Calculated properties

Calculations on a surface Ru atom (bonded to 9 Ru, and to C and Hf of the adsorbate; 0.1 Å above the adsorbate-free surface's top heavy atom; one of 2 alike) beside intact adsorbed HfCp2Me2 on clean (0001) surface of ruthenium (surface concentration Γ = 0.99 nm⁻²) with r2SCAN ΔSCF on r2SCAN+rVV10 geometries (remark: its lab check passed, but had no case like this; partly dissociated, with a bond stretched by over 18%) yield an EB(Ru 3d5/2) (EF = 0, calibrated to one experimental line) of 279.70 eV, a ΔBE(Ru 3d5/2) vs. the substrate peak of -0.30 eV, a Ru 3d5/2 initial-state shift vs. the substrate line of -0.37 eV and a final-state component of the Ru 3d5/2 CLS (referenced to the substrate line) of 0.07 eV.